Within PBE, Fe3CoB4 (space group Imm2) (+1% uniaxial strain along [100]) is found to have a longest B bond length in the first coordination shell of 1.809 Å and a ⟨ε⊥⟩ of -0.298 %.